First-principles data

Q: What does r2SCAN+rVV10 give for SrYTe2 (R-3m, No. 166)?
A: The imaginary part of the interband dielectric function at 0.5 eV is 0.68, the imaginary part of the interband dielectric function at 0.75 eV is 0.87, the imaginary part of the interband dielectric function at 1 eV is 7.7, the imaginary part of the interband dielectric function at 1.25 eV is 2.8, the imaginary part of the interband dielectric function at 1.5 eV is 1.9 and the imaginary part of the interband dielectric function at 2 eV is 1.5.